First-principles data

α-cristobalite SiO2(101) with 4.9 single silanols per nm², N atom (in a molecule with no bond to the surface; bonded to C and N; accepting an H bond from O) of intact adsorbed 1,2,4-triazole, coverage 0.61 per nm² by r2SCAN+rVV10 => bond length N-C 1.32 Å, bond length N-N 1.35 Å, hydrogen-bond length from H to its acceptor (accepted from O) 1.82 Å, height above the adsorbate-free surface's top heavy atom 1.5 Å
monoclinic ZrO2 (space group P21/c), S on O's site, on the O site with 3 Zr neighbours at a mean 2.09 Å, net spin 0 μB at charge 0 and 1 μB at charge -1 by HSE06 (remark: the host also self-traps holes; such values missed their lab check) => emission width at 0 K (hole capture at charge -1) 0.52 eV